First-principles data

r²SCAN+rVV10 gives tetragonal Ti2CuH2(100) surface (I4/mmm) (7.8 Å film) a work function of 3.9 eV.

HISS gives tetragonal RhPd4Zn5(101) surface (P4/mmm) (5.9 Å film) (remark: doubtful) a work function of 4.2 eV.

r²SCAN+rVV10 gives the (100) surface of TiPtAu (P4/nmm) (10.1 Å film) a work function of 4.4 eV.

r²SCAN+rVV10 gives the (010) surface of Rh2Ni (Pmmn) (9.2 Å film) a work function of 5.0 eV.

vdW-DF-C09 predicts that a (110) film of ScNi (about 9 Å thick, with Cu for the outermost Ni) has a work function of 3.0 eV.

HISS gives rhombohedral Hf2TiNbN4(11-20) surface (R3m) (7.8 Å film) a work function of 3.3 eV.

optB88-vdW predicts that the (101) surface of Mg2Sc2Ir4B (I4/mmm) (4.7 Å film) has a work function of 4.6 eV.

r²SCAN gives a sheet of MnNb2S6 a work function of 5.9 eV.

HSE06 predicts that tetragonal SrLa3Zn2(101) surface (P4/mmm) (14.5 Å film) has a work function of 3.0 eV.

PBEsol gives a film, in (111) orientation, of YbTl3 (about 8 Å thick, with Pb for the outermost Tl) (remark: doubtful) a work function of 3.8 eV.

r²SCAN predicts that cubic Cs2BiF6(111) surface (Fm-3m) (5.4 Å film) has a work function of 5.5 eV.

BEEF-vdW predicts that the (110) surface of Co3Pt5 (P4/mmm) (5.7 Å film) has a work function of 5.4 eV.

PBEsol gives the (0001) surface of Pt3Al2 (P63/mmc) (13.0 Å film) a work function of 5.0 eV.

r²SCAN predicts that orthorhombic Au3In5Sb(010) surface (Imm2) (13.9 Å film) has a work function of 4.3 eV.

PBEsol predicts that monoclinic Hf3PTe3(010) surface (P2_1/m) (9.6 Å film) has a work function of 4.2 eV.

HISS gives tetragonal Sc5PtNi4(110) surface (P4/mmm) (8.9 Å film) a work function of 3.5 eV.

r²SCAN+rVV10 predicts that tetragonal TiCoGe2(100) surface (P4/nmm) (9.2 Å film) has a work function of 4.6 eV.

LDA predicts that tetragonal Rh3Al(100) surface (I4/mmm) (5.7 Å film) has a work function of 5.0 eV.

HSE06 gives monoclinic Au5In2(001) surface (C2/c) (11.3 Å film) a work function of 4.3 eV.

LDA predicts that the (110) surface of V3Au2 (I4/mmm) (6.5 Å film) has a work function of 4.7 eV.

PBEsol predicts that hexagonal VW2CN2(11-20) surface (P-6m2) (8.5 Å film) has a work function of 4.7 eV.

r²SCAN+rVV10 gives a sheet of ScGeSe3 (Cmc21) (2 layers) a work function of 5.7 eV.

HSE06 gives a freestanding sheet of IrNi3Se8 a work function of 5.7 eV.

r²SCAN gives orthorhombic Rb2NiAs2(100) surface (Cmcm) (13.5 Å film) a work function of 2.2 eV.